DFT results

[DD-PBE0 on HSE06 geometries] diamond cubic Si (space group Fd-3m), Bi on Si's site next to a vacancy of Si, charge 0, spin 1/2, about Cs symmetry, nucleus: Bi with 3 Si at 2.71 Å, part of the defect, 3.35 Å from the atom with the most spin (remark: the ground state is unsure; may be spin-contaminated; the isotropic part lacks core polarization): Fermi contact hyperfine coupling of ²⁰⁹Bi = 1224 MHz, anisotropic ²⁰⁹Bi hyperfine constant b (A∥ = a + 2b) = 36.7 MHz